Relaxed structures from a DFT study of these cases:
- an O vacancy with added H near the interface of SiO2 on Si(001)
- an O vacancy near the interface of SiO2 on Si(001)

They can include metastable forms and reference structures, such as a clean host or a free molecule. Learned potentials proposed many of the starting structures, and made any amorphous part.

A periodic cell (H7O85Si166, charge +3), relaxed in r2SCAN:
258
Lattice="12.1738 0 0 0 12.1738 0 -0.3008 0.1299 29.8115" pbc="T T T"
O 0.979 8.311 0.01
O 5.986 6.06 0.094
Si 9.391 11.233 0.103
O 3.826 1.392 0.225
Si 2.474 8.942 0.373
Si 2.274 0.932 0.511
O 10.429 10.049 0.477
Si 4.496 5.544 0.602
Si 7.481 6.617 0.633
Si 11.739 7.654 0.612
Si 7.136 10.568 0.608
Si 5.313 1.924 0.674
Si 11.915 3.908 0.709
Si 9.563 3.271 0.873
O 9.926 0.27 1.026
Si 2.339 10.981 1.694
Si 3.537 7.334 1.828
Si 6.133 0.073 1.92
Si 7.216 8.586 1.916
Si 10.915 9.415 1.926
Si 1.12 2.443 1.951
Si 8.427 4.961 2.016
Si 12.118 5.854 2.003
Si 4.835 3.738 2.072
Si 9.68 1.38 2.204
Si 4.194 11.558 3.137
Si 5.345 8.004 3.228
Si 0.53 10.402 3.153
Si 2.935 3.133 3.304
Si 1.782 6.637 3.252
Si 9.048 9.076 3.322
Si 7.821 0.681 3.425
Si 11.589 1.783 3.446
Si 6.661 4.282 3.401
Si 10.252 5.543 3.382
Si 3.569 1.214 4.574
Si 6 6.172 4.648
Si 1.143 8.547 4.559
Si 4.77 9.798 4.632
Si 10.887 3.673 4.709
Si 2.369 4.906 4.732
Si 8.462 10.954 4.672
Si -0.033 12.104 4.722
Si 7.224 2.473 4.788
Si 9.659 7.334 4.765
Si 1.792 0.604 6.018
Si 5.35 1.838 6.025
Si 4.209 5.522 6.039
Si 11.531 7.965 6.018
Si 2.949 9.157 5.976
Si 6.612 10.366 6.006
Si 10.277 11.554 6.045
Si 9.073 3.07 6.085
Si 0.527 4.306 6.056
Si 7.81 6.73 6.061
Si 9.684 1.226 7.409
Si 1.154 2.449 7.38
Si 4.787 3.673 7.395
Si 8.436 4.901 7.425
Si -0.07 6.138 7.408
Si 3.576 7.351 7.388
Si 7.215 8.558 7.416
Si 10.894 9.753 7.425
Si 2.374 10.964 7.394
Si 6.003 12.193 7.386
Si 7.835 0.634 8.738
Si 2.967 3.076 8.749
Si 11.503 1.86 8.754
Si 6.609 4.276 8.766
Si 10.274 5.523 8.761
Si 1.76 6.728 8.755
Si 5.401 7.94 8.771
Si 9.055 9.143 8.774
Si 0.542 10.393 8.765
Si 4.187 11.575 8.755
Si -0.066 0.051 10.126
Si 3.577 1.245 10.104
Si 7.244 2.458 10.114
Si 10.904 3.698 10.12
Si 2.378 4.901 10.12
Si 5.997 6.101 10.141
Si 9.638 7.309 10.15
Si 1.132 8.547 10.106
Si 4.798 9.765 10.13
Si 8.447 10.992 10.107
Si 5.412 1.843 11.449
Si 1.754 0.659 11.486
Si 9.064 3.106 11.469
Si 0.576 4.284 11.485
Si 4.18 5.508 11.521
Si 7.815 6.696 11.53
Si 11.483 7.93 11.472
Si 2.956 9.139 11.457
Si 6.625 10.394 11.476
Si 10.263 11.623 11.464
Si 9.671 1.295 12.819
Si 4.829 3.65 12.83
Si -0.018 6.112 12.829
Si 7.187 8.56 12.83
Si 10.832 9.766 12.783
Si 2.339 10.964 12.778
Si 6.018 12.224 12.837
Si 1.187 2.482 12.893
Si 8.444 4.869 12.918
Si 3.556 7.355 12.875
Si 0.503 10.323 14.103
Si 4.154 11.558 14.127
Si 7.841 0.747 14.189
Si 11.49 1.873 14.201
Si 3.076 3.006 14.249
Si 10.357 5.518 14.186
Si 5.368 8.01 14.231
Si 9.001 9.2 14.164
Si 6.579 4.244 14.283
Si 1.752 6.733 14.282
Si -0.128 12.134 15.427
Si 5.999 6.173 15.519
Si 9.75 7.392 15.464
Si 8.379 11.072 15.484
Si 3.615 1.121 15.593
Si 10.877 3.673 15.61
Si 2.615 4.897 15.569
Si 1.067 8.585 15.605
Si 4.748 9.836 15.609
Si 7.13 2.412 15.747
Si 0.674 4.423 16.706
Si 7.973 6.591 16.693
Si 1.751 0.245 16.763
Si 6.438 10.968 16.824
Si 10.292 11.391 16.795
Si 8.858 3.542 16.92
Si 11.286 8.411 16.947
Si 2.785 9.499 16.916
Si 5.513 1.099 17.026
Si 4.324 5.627 17.059
O 8.348 5.077 17.209
O 10.738 9.909 17.335
O 2.247 10.982 17.416
O 0.379 5.87 17.471
H 4.782 4.413 17.8
O 1.19 1.248 17.949
O 7.852 7.66 17.913
H 10.073 0.113 17.96
O 3.045 8.533 18.232
O 6.892 10.195 18.21
H 11.42 7.803 18.283
O 9.162 3 18.437
O 0.847 3.797 18.518
Si 4.115 7.378 18.675
Si 7.027 8.7 18.831
O 5.529 8.111 18.945
O 10.609 5.144 19.004
Si 0.016 5.328 18.959
Si 1.531 2.306 19.104
Si 4.536 1.448 19.214
O 3.141 2.379 19.246
Si 9.628 3.998 19.634
O 4.174 12.127 19.762
O 3.716 6.729 20.129
O 5.602 2.163 20.196
O 0.642 6.096 20.173
O 7.814 8.791 20.225
O 8.406 4.702 20.371
O 0.739 1.971 20.458
O 10.622 3.232 20.609
H 2.137 10.932 20.661
O 6.069 5.735 20.8
O 8.017 1.448 21.048
H 2.467 7.857 21.074
Si 3.458 11.408 21.064
O 10.613 0.729 21.218
O 8.668 11.113 21.151
Si 11.505 2.077 21.276
Si 4.702 6.361 21.4
Si 6.57 2.023 21.496
Si 7.285 4.938 21.505
Si 8.146 9.642 21.562
O 4.34 10.175 21.635
Si 9.082 0.393 21.679
Si 0.611 6.82 21.652
O 1.734 7.968 21.69
O 11.368 7.506 21.972
O 6.78 3.514 22.086
O 3.34 0.364 22.216
O 5.024 7.719 22.193
O 3.99 5.246 22.323
O 9.302 8.973 22.438
O 6.793 9.719 22.424
O 5.879 1.058 22.607
Si 5.258 9.266 22.604
O 0.837 5.578 22.651
O 7.82 5.833 22.74
O 11.806 2.584 22.774
O 3.947 2.688 23.14
Si 4.36 1.134 23.202
O 10 4.523 23.19
Si 10.473 8.154 23.155
O 8.977 0.539 23.287
Si 3.902 4.224 23.584
Si 8.992 5.618 23.838
Si 11.014 3.472 23.885
O 9.803 6.99 24.068
Si 1.108 5.248 24.204
O 11.371 9.07 24.154
O 4.946 9.431 24.193
O 2.489 4.447 24.326
O 11.279 0.215 24.439
Si 9.833 0.916 24.599
O 4.269 0.453 24.674
O 5.08 4.513 24.663
O 10.093 2.501 24.778
O -0.074 4.285 24.764
O 1.707 12.002 24.919
O 1.171 6.633 25.013
O 4.808 7.044 25.136
O 8.411 5.093 25.243
Si 5.431 8.504 25.44
O 7.06 8.484 25.566
Si 0.226 12.134 25.564
Si 3.092 12.272 25.731
Si 11.207 9.338 25.758
O 9.065 0.429 25.907
Si 4.97 5.609 25.852
O 9.605 9.408 25.985
O -0.218 10.708 26.234
O 0.314 1.284 26.546
Si 1.128 7.356 26.455
O 2.264 8.508 26.491
O 11.866 8.103 26.601
Si 8.106 9.238 26.554
O 2.914 1.386 26.711
Si 7.77 5.036 26.715
O 6.309 5.724 26.742
O 3.3 11 26.704
O 3.707 5.226 26.77
O 7.483 10.712 26.816
O 4.825 8.973 26.874
O 7.473 3.51 27.148
Si 3.325 9.476 27.225
Si 8.286 12.062 27.185
Si 1.556 1.915 27.419
O 1.748 3.536 27.598
O 1.398 6.194 27.577
O 7.27 0.99 27.779
Si 2.485 4.988 27.785
O 8.758 5.811 27.754
O 8.24 8.431 27.951
Si 7.294 2.488 28.375
O 9.348 11.71 28.358
Si 8.764 7.116 28.74
O 3.02 9.387 28.827
O 1.279 1.214 28.867
H -0.131 4.281 29.122
O 5.902 2.611 29.225
H 6.043 10.478 29.181
O 8.563 2.776 29.334
O 3.156 5.138 29.268
O 10.286 7.377 29.317

A periodic cell (H7O85Si166, charge +3), relaxed in r2SCAN:
258
Lattice="12.1738 0 0 0 12.1738 0 -0.3008 0.1299 29.8115" pbc="T T T"
O 0.965 8.321 0
O 5.977 6.071 0.089
Si 9.362 11.232 0.143
O 3.805 1.396 0.209
Si 2.458 8.946 0.4
Si 2.258 0.923 0.531
O 10.41 10.054 0.486
Si 4.49 5.552 0.619
Si 7.467 6.618 0.647
Si 11.731 7.664 0.623
Si 7.112 10.567 0.633
Si 5.286 1.93 0.681
Si 11.904 3.908 0.715
Si 9.558 3.274 0.88
O 9.906 0.27 1.055
Si 2.321 10.984 1.678
Si 3.519 7.337 1.816
Si 6.11 0.088 1.915
Si 1.112 2.44 1.94
Si 7.204 8.585 1.922
Si 10.909 9.414 1.929
Si 8.416 4.965 2.02
Si 12.104 5.859 1.983
Si 4.822 3.742 2.064
Si 9.666 1.396 2.22
Si 4.171 11.571 3.134
Si 1.764 6.647 3.25
Si 5.323 8.012 3.226
Si 0.512 10.423 3.154
Si 2.915 3.152 3.302
Si 9.034 9.094 3.327
Si 7.799 0.701 3.424
Si 11.583 1.8 3.449
Si 6.642 4.295 3.399
Si 10.243 5.561 3.377
Si 3.543 1.232 4.549
Si 1.121 8.56 4.531
Si 5.987 6.188 4.631
Si 4.749 9.812 4.612
Si 10.876 3.693 4.691
Si 2.36 4.927 4.716
Si 8.439 10.972 4.654
Si 12.125 12.119 4.712
Si 7.203 2.492 4.781
Si 9.647 7.349 4.755
Si 1.777 0.629 6.005
Si 5.324 1.852 6.007
Si 0.516 4.326 6.043
Si 4.195 5.546 6.028
Si 7.792 6.75 6.048
Si 11.517 7.987 6.007
Si 2.923 9.174 5.955
Si 6.588 10.384 5.989
Si 10.258 11.573 6.031
Si 9.061 3.088 6.069
Si 5.979 0.034 7.358
Si 9.665 1.242 7.383
Si 1.141 2.473 7.359
Si 4.772 3.695 7.368
Si 8.422 4.92 7.4
Si 12.092 6.159 7.385
Si 3.553 7.377 7.36
Si 7.196 8.582 7.389
Si 10.874 9.774 7.404
Si 2.356 10.985 7.367
Si 7.814 0.649 8.709
Si 11.488 1.881 8.728
Si 2.956 3.1 8.729
Si 6.594 4.293 8.74
Si 10.256 5.55 8.738
Si 1.744 6.753 8.738
Si 5.372 7.975 8.742
Si 0.527 10.421 8.74
Si 4.167 11.601 8.736
Si 9.03 9.172 8.75
Si -0.081 0.079 10.102
Si 3.568 1.271 10.086
Si 7.219 2.467 10.081
Si 10.883 3.718 10.087
Si 2.369 4.924 10.095
Si 5.972 6.131 10.088
Si 9.618 7.34 10.119
Si 1.124 8.582 10.081
Si 4.785 9.797 10.11
Si 8.422 11.015 10.087
Si 5.402 1.863 11.443
Si 9.04 3.11 11.425
Si 0.559 4.298 11.448
Si 11.464 7.976 11.429
Si 2.943 9.183 11.44
Si 10.245 11.656 11.434
Si 1.739 0.692 11.462
Si 4.174 5.528 11.486
Si 7.774 6.738 11.477
Si 6.603 10.436 11.469
Si 9.652 1.317 12.804
Si 4.8 3.674 12.813
Si 8.361 4.881 12.825
Si -0.044 6.145 12.756
Si 3.591 7.391 12.824
Si 7.148 8.585 12.81
Si 10.828 9.81 12.76
Si 2.349 11.014 12.77
Si 6.009 0.083 12.853
Si 1.166 2.505 12.877
Si 10.282 5.521 14.029
Si 8.969 9.287 14.108
Si 0.483 10.422 14.084
Si 4.145 11.608 14.147
Si 7.847 0.779 14.205
Si 11.477 1.875 14.186
Si 3.048 3.029 14.236
Si 1.751 6.76 14.176
Si 6.55 4.264 14.265
Si 5.361 8.031 14.254
Si 9.62 7.353 15.31
Si 10.783 3.717 15.5
Si 2.611 4.966 15.51
Si 5.976 6.167 15.546
Si 1.22 8.64 15.504
Si 8.381 11.102 15.522
Si -0.128 12.184 15.508
Si 3.602 1.17 15.626
Si 4.754 9.88 15.625
Si 7.102 2.456 15.75
Si 0.51 4.752 16.306
Si 11.295 8.482 16.397
Si 7.942 6.617 16.716
Si 1.758 0.323 16.841
Si 6.438 10.999 16.847
Si 10.308 11.333 16.843
Si 8.836 3.583 16.906
Si 2.827 9.573 16.964
Si 5.511 1.122 17.053
Si 4.27 5.654 17.068
O 10.786 9.764 17.235
O 8.507 5.168 17.319
O 2.242 11.03 17.462
O 0.313 5.794 17.581
H 4.653 4.411 17.803
O 7.903 7.711 17.916
O 1.232 1.32 18.04
H 10.116 12.06 18.122
O 6.893 10.222 18.235
O 3.05 8.574 18.26
O 9.157 2.952 18.4
H 10.18 5.617 18.472
Si 4.113 7.401 18.685
Si 7.036 8.727 18.843
O 5.551 8.098 18.912
O 0.986 3.772 19.072
O 10.645 5.027 19.098
Si 0.216 5.176 19.079
Si 4.606 1.381 19.283
Si 1.598 2.245 19.314
O 3.211 2.272 19.426
Si 9.597 3.765 19.716
O 4.3 12.037 19.8
O 3.739 6.731 20.133
O 5.708 2.102 20.22
O 0.555 6.241 20.173
O 7.812 8.789 20.243
O 8.441 4.567 20.433
O 10.742 3.064 20.531
O 0.814 1.69 20.612
H 2.161 10.96 20.622
O 6.102 5.696 20.782
O 8.099 1.5 21.142
Si 3.493 11.356 21.074
H 2.492 7.902 21.151
O 8.598 11.122 21.179
O 10.624 0.63 21.337
Si 11.572 1.932 21.358
Si 4.725 6.318 21.394
Si 7.288 4.905 21.544
Si 6.609 2.004 21.566
Si 8.109 9.639 21.595
O 4.283 10.062 21.638
Si 0.596 6.89 21.688
O 1.742 8.012 21.744
Si 9.078 0.355 21.773
O 11.357 7.583 21.994
O 6.763 3.505 22.149
O 3.402 0.308 22.227
O 5.055 7.652 22.216
O 4.005 5.183 22.278
O 6.748 9.705 22.431
O 9.268 8.99 22.477
O 0.806 5.611 22.641
Si 5.229 9.209 22.631
O 5.917 1.032 22.659
O 7.843 5.839 22.729
O 11.809 2.583 22.8
O 3.954 2.65 23.139
Si 4.382 1.101 23.237
O 9.995 4.517 23.18
Si 10.455 8.188 23.196
O 8.946 0.473 23.372
Si 3.897 4.193 23.57
Si 11.003 3.473 23.903
Si 8.999 5.616 23.854
O 9.81 6.988 24.076
Si 1.099 5.261 24.198
O 11.351 9.103 24.183
O 4.915 9.398 24.208
O 2.467 4.432 24.268
O 11.28 0.223 24.462
O 5.065 4.506 24.645
O 4.271 0.435 24.705
Si 9.829 0.905 24.658
O 10.069 2.5 24.773
O -0.088 4.305 24.761
O 1.705 11.992 24.942
O 1.181 6.639 25.008
O 4.797 7.029 25.142
O 8.408 5.085 25.244
Si 5.419 8.485 25.467
O 7.048 8.487 25.571
Si 0.227 12.137 25.594
Si 11.195 9.347 25.797
Si 3.087 12.262 25.765
Si 4.954 5.59 25.853
O 9.084 0.447 25.977
O 9.592 9.402 26.007
O -0.231 10.718 26.267
Si 1.131 7.355 26.464
O 2.263 8.509 26.494
O 0.311 1.296 26.552
O 11.864 8.097 26.6
Si 8.087 9.243 26.576
O 2.906 1.382 26.728
Si 7.765 5.034 26.729
O 3.683 5.194 26.747
O 6.298 5.709 26.728
O 3.303 10.988 26.725
O 7.468 10.723 26.807
O 4.818 8.957 26.895
O 7.472 3.508 27.155
Si 8.261 12.067 27.226
Si 3.319 9.466 27.256
Si 1.55 1.911 27.451
O 1.739 3.531 27.608
O 1.395 6.185 27.569
O 8.746 5.831 27.747
O 7.235 0.997 27.787
Si 2.481 4.98 27.799
O 8.208 8.436 27.967
Si 7.272 2.495 28.394
O 9.313 11.708 28.395
Si 8.752 7.125 28.761
O 3.012 9.376 28.844
O 1.259 1.196 28.878
H -0.16 4.286 29.123
O 5.878 2.628 29.227
H 6.04 10.481 29.192
O 8.547 2.775 29.344
O 3.165 5.145 29.261
O 10.275 7.396 29.314

A periodic cell (H7O85Si166, charge +3), relaxed in r2SCAN:
258
Lattice="12.1738 0 0 0 12.1738 0 -0.3008 0.1299 29.8115" pbc="T T T"
O 5.967 6.075 0.067
Si 9.351 11.222 0.15
O 3.794 1.401 0.188
Si 2.44 8.937 0.374
Si 2.252 0.918 0.523
O 10.4 10.046 0.484
Si 4.482 5.551 0.602
Si 7.457 6.621 0.633
Si 11.717 7.654 0.62
Si 7.101 10.567 0.634
Si 5.277 1.933 0.661
Si 11.897 3.908 0.701
Si 9.549 3.273 0.862
O 9.901 0.268 1.047
Si 2.316 10.979 1.658
Si 3.509 7.338 1.795
Si 6.1 0.096 1.903
Si 1.107 2.443 1.925
Si 7.196 8.584 1.916
Si 10.902 9.408 1.928
Si 4.817 3.745 2.046
Si 8.409 4.968 2.004
Si 12.097 5.855 1.977
Si 9.659 1.4 2.208
Si 0.507 10.427 3.141
Si 4.161 11.577 3.122
Si 1.757 6.655 3.238
Si 5.311 8.018 3.214
Si 2.908 3.162 3.286
Si 9.024 9.1 3.322
Si 7.79 0.712 3.412
Si 11.576 1.811 3.436
Si 6.634 4.305 3.385
Si 10.233 5.568 3.367
Si 3.535 1.244 4.535
Si 1.116 8.569 4.522
Si 5.98 6.199 4.621
Si 4.742 9.822 4.599
Si 8.43 10.985 4.643
Si 10.869 3.704 4.681
Si 2.357 4.938 4.704
Si 9.64 7.357 4.748
Si 12.12 12.13 4.697
Si 7.197 2.506 4.769
Si 2.916 9.19 5.946
Si 1.77 0.646 5.992
Si 5.317 1.868 5.995
Si 0.511 4.343 6.032
Si 4.189 5.561 6.02
Si 7.783 6.766 6.042
Si 11.51 8.001 5.999
Si 6.579 10.4 5.979
Si 10.249 11.59 6.016
Si 9.053 3.105 6.059
Si 5.972 0.053 7.349
Si 1.137 2.492 7.348
Si 9.66 1.261 7.372
Si 4.769 3.712 7.359
Si 8.417 4.938 7.393
Si 12.089 6.174 7.377
Si 3.549 7.395 7.352
Si 7.19 8.602 7.382
Si 10.866 9.794 7.391
Si 2.35 11.006 7.354
Si 7.807 0.674 8.699
Si 11.482 1.906 8.716
Si 2.952 3.12 8.72
Si 6.589 4.314 8.735
Si 10.25 5.573 8.731
Si 1.74 6.774 8.731
Si 5.365 8 8.736
Si 9.023 9.2 8.744
Si 0.516 10.45 8.723
Si 4.158 11.625 8.726
Si -0.089 0.107 10.091
Si 3.563 1.295 10.08
Si 7.216 2.49 10.077
Si 10.878 3.741 10.08
Si 2.369 4.945 10.087
Si 5.969 6.157 10.082
Si 9.612 7.369 10.111
Si 1.115 8.615 10.06
Si 4.779 9.827 10.104
Si 8.42 11.049 10.082
Si 5.398 1.888 11.44
Si 9.037 3.136 11.426
Si 0.556 4.329 11.438
Si 11.458 8.021 11.414
Si 2.926 9.219 11.423
Si 10.241 11.699 11.433
Si 1.728 0.724 11.453
Si 4.175 5.55 11.483
Si 7.77 6.767 11.471
Si 6.599 10.475 11.462
Si -0.043 6.189 12.73
Si 9.651 1.355 12.822
Si 4.81 3.697 12.817
Si 8.363 4.911 12.82
Si 3.574 7.425 12.798
Si 7.145 8.623 12.795
Si 10.818 9.852 12.754
Si 2.336 11.047 12.762
Si 6.013 0.118 12.86
Si 1.157 2.537 12.871
Si 10.287 5.583 14.001
Si 8.96 9.328 14.104
Si 0.467 10.473 14.082
Si 4.133 11.647 14.136
Si 7.848 0.814 14.232
Si 11.475 1.941 14.206
Si 3.042 3.059 14.224
Si 1.74 6.801 14.161
Si 5.338 8.078 14.213
Si 6.567 4.276 14.272
Si 9.614 7.396 15.296
Si 10.803 3.825 15.499
Si 2.595 5 15.49
Si 5.969 6.217 15.476
Si 1.203 8.68 15.492
Si 8.369 11.123 15.543
Si -0.136 12.235 15.518
Si 3.599 1.207 15.62
Si 4.737 9.913 15.606
Si 7.165 2.499 15.803
Si 0.531 4.814 16.381
Si 11.281 8.518 16.392
Si 7.904 6.679 16.666
Si 1.759 0.366 16.848
Si 8.9 3.713 16.946
Si 2.81 9.607 16.948
Si 6.404 11.03 16.85
Si 10.303 11.368 16.852
Si 5.518 1.163 17.036
Si 4.285 5.684 17.004
O 10.792 9.8 17.24
O 8.375 5.233 17.273
O 2.237 11.063 17.464
O 0.439 5.79 17.712
H 4.675 4.456 17.76
O 7.793 7.814 17.814
O 1.253 1.377 18.047
H 10.111 12.091 18.134
O 3.026 8.581 18.238
O 6.761 10.254 18.27
O 9.43 3.226 18.407
Si 4.084 7.399 18.634
Si 6.96 8.749 18.83
O 5.497 8.068 19.01
O 1.134 3.801 19.227
Si 0.311 5.178 19.21
Si 4.639 1.356 19.273
Si 1.624 2.227 19.374
O 3.235 2.203 19.5
O 10.938 5.182 19.591
Si 9.799 3.996 19.791
O 4.361 11.994 19.76
H 2.152 6.402 20.137
O 3.628 6.622 20.057
O 5.747 2.07 20.203
O 1.097 6.297 20.249
O 7.787 8.757 20.2
O 8.488 4.662 20.423
O 0.779 1.636 20.618
O 10.603 2.924 20.631
H 2.235 10.879 20.58
O 6.042 5.644 20.776
Si 3.557 11.319 21.026
O 8.108 1.426 21.162
O 8.571 11.064 21.158
O 10.643 0.512 21.415
Si 11.536 1.86 21.382
Si 4.66 6.269 21.362
Si 7.301 4.906 21.501
Si 6.641 1.98 21.553
Si 8.128 9.571 21.555
O 4.38 10.061 21.614
Si 9.073 0.278 21.783
Si 0.714 6.837 21.869
O 11.48 7.57 21.929
O 6.807 3.491 22.106
O 1.982 7.792 22.103
O 3.415 0.268 22.178
O 5.003 7.612 22.152
O 3.897 5.16 22.251
O 9.35 8.924 22.356
O 6.814 9.554 22.471
Si 5.264 9.147 22.601
O 5.915 1.036 22.657
O 0.706 5.455 22.663
O 7.816 5.831 22.724
O 11.816 2.517 22.828
H 2.036 8.287 22.927
O 3.915 2.619 23.088
Si 10.503 8.143 23.125
Si 4.374 1.076 23.197
O 9.982 4.467 23.158
O 8.9 0.343 23.387
Si 3.849 4.15 23.541
Si 8.997 5.584 23.815
Si 10.958 3.398 23.89
O 9.866 6.935 23.985
O 11.391 9.051 24.131
Si 1.04 5.139 24.238
O 4.894 9.337 24.168
O 2.427 4.351 24.278
O 11.251 0.184 24.456
Si 9.785 0.835 24.644
O 5.031 4.476 24.593
O 4.244 0.413 24.666
O 9.983 2.437 24.724
O -0.152 4.211 24.809
O 1.679 11.965 24.906
O 1.14 6.574 24.962
O 4.781 6.987 25.111
O 8.435 5.094 25.232
Si 5.405 8.443 25.441
O 7.032 8.455 25.547
Si 0.206 12.105 25.575
Si 11.186 9.306 25.75
Si 3.065 12.233 25.726
Si 4.945 5.546 25.817
O 9.578 9.364 25.922
O 9.078 0.406 25.99
O -0.235 10.668 26.231
Si 1.109 7.306 26.427
O 2.243 8.462 26.422
O 0.297 1.256 26.542
Si 8.084 9.214 26.537
O 11.843 8.049 26.554
O 2.89 1.34 26.705
Si 7.77 5.007 26.707
O 3.679 5.15 26.717
O 6.293 5.665 26.681
O 3.278 10.942 26.664
O 7.462 10.689 26.789
O 4.79 8.914 26.861
O 7.481 3.476 27.123
Si 3.289 9.425 27.211
Si 8.242 12.035 27.23
Si 1.539 1.874 27.437
O 1.387 6.14 27.524
O 1.738 3.496 27.588
O 8.728 5.803 27.747
O 7.219 0.972 27.783
Si 2.482 4.943 27.779
O 8.232 8.411 27.923
Si 7.265 2.478 28.376
O 9.294 11.678 28.395
Si 8.746 7.108 28.749
O 2.966 9.342 28.791
O 1.249 1.17 28.867
H -0.165 4.298 29.111
O 5.867 2.626 29.201
O 3.161 5.139 29.236
H 6.039 10.482 29.185
O 8.536 2.767 29.328
O 10.267 7.379 29.305
O 0.645 8.441 29.795
